Computed values

Calculations on the reaction O-H* + O-La(OH)2* → (O)2La(OH)* + H2O (condensation; following O-H* + LaCp3 → O-La(C5H5)2* + CpH and then O-La(C5H5)2* + H2O → O-La(C5H5)(OH)* + CpH and then O-La(C5H5)(OH)* + H2O → O-La(OH)2* + CpH; the grafted La is bonded to two O and three OH of the surface) on amorphous SiO2 with 4.1 OH per nm² (1.45 nm² cell) with HSE06-D3(BJ)//r2SCAN+rVV10 with a ωB97M-V cluster correction (remark: not checked against measurements; one patch of a glass that a learned potential made; other bonds change too; the initial surface has a lower form) yield a reaction energy (to the separated products) of 0.36 eV and a reaction energy (to the adsorbed products, before desorption) of -0.58 eV.